formula; symmetry; system; theory; remark; substitution energy [eV]
CuLa3S7Si; P6_3, #173; O dopant on a S site (site 2 of 3), 1 in 14; DFT (PBEsol); -; -1.0
CdCu2GeSe2Te2; Fmm2, #42; As dopant on a Te site, 1 in 8; r2SCAN+SOC; doubtful: it includes the strain energy of another functional's geometry; 0.6
Ga2In2PSb3; Amm2, #38; Ge dopant on a Ga site (next to 4 Sb), 1 in 8; r2SCAN+SOC; doubtful: it includes the strain energy of another functional's geometry; 1.0
tungsten molybdenum telluride (W2MoTe6); P-6m2, #187; Nb dopant on a Mo site, 1 in 4; optB88-vdW; doubtful: it includes the strain energy of another functional's geometry; -0.5
zirconium tungsten molybdenum sulfide (ZrWMo2S8); P3m1, #156; In dopant on a Mo site (site 2 of 2), 1 in 8; HSE06 hybrid DFT; doubtful: it includes the strain energy of another functional's geometry; 5.3
Ca2YAu2AgIn3; Cm; Hf substituting for Ca, 1 in 6; MS-B86bl; doubtful: it includes the strain energy of another functional's geometry; 0.7
TaCrGaC; P-3m1; Se substituting for C (next to 6 Cr), 1 in 8; SOGGA; doubtful: it includes the strain energy of another functional's geometry; 2.1
La2Sn2O7; Fd-3m; Lu substituting for La, 1 in 8; r2SCAN+SOC; -; 0.2
Chevrel-phase Mo3Se4; -; N dopant on a Se site (3-fold site), 1 in 16; HSE06 hybrid DFT; doubtful: it includes the strain energy of another functional's geometry; 1.1
InGa2Al5As8; Cm; B substituting for Al (site 1 of 5), 1 in 10; HSE06 hybrid DFT; doubtful: it includes the strain energy of another functional's geometry; 2.4
calcium gallium germanide (Ca5GaGe2); I4/mcm, #140; Sb dopant on a Ge site, 1 in 8; HSE06 hybrid DFT; doubtful: it includes the strain energy of another functional's geometry; -0.9
β′-Mg9Si5; -; Au dopant on a Si site (site 3 of 3), 1 in 10; DFT (PBEsol); -; -0.7
CdGaNO; Pca2_1, #29; Pb dopant on a Ga site, 1 in 8; OFR2; doubtful: it includes the strain energy of another functional's geometry; 3.1
kesterite Cu2ZnGeS4; I-4; Be substituting for Zn, 1 in 4; vdW-DF3-opt2; doubtful: it includes the strain energy of another functional's geometry; -0.6
Zr4CN3; P4/mmm; B substituting for C, 1 in 4; DFT-LDA; doubtful: it includes the strain energy of another functional's geometry; 0.9
1T-titanium diselenide; -; Mn dopant on a Ti site, 1 in 9; HSE06 hybrid DFT; doubtful: it includes the strain energy of another functional's geometry; 2.5